DFT results

At the HSE06 hybrid DFT level, a Ga dangling bond (backed by two Sb and one O) near the interface of Al2O3 on Ga-terminated GaSb(001) (0.2 Å into the GaSb from interface 1, the upper cation-terminated (001) face of GaSb against Al2O3, total charge 0, reaction: Ga• + H2O → Ga-OH + H) (remark: one path at one site in one model; the released atom ends up bonded, not free; the products have a lower arrangement; not checked against measurements) shows an energy of the final state with respect to the neutral dangling bond plus free H2O of -0.06 eV.